Calculated properties

When Ca5Mn3Cl16 (Cm, no. 8) is calculated with r²SCAN+U+rVV10, the mean Bader charge (Ca) is 1.59 e, the mean Bader charge (Mn) is 1.46 e and the mean Bader charge (Cl) is -0.77 e.

When Zr2TiNi3PdAs4 (Pm, no. 6) is calculated with DFT-r2SCAN (remark: metallic, and in good metals electrons carry most of the heat), the bulk over shear modulus is 2.17, the longitudinal sound speed is 5.50 km/s, the transverse sound speed is 2.94 km/s, the mean sound speed is 3.28 km/s, the Debye temperature is 387 K and the minimum lattice thermal conductivity is 0.99 W/(m K).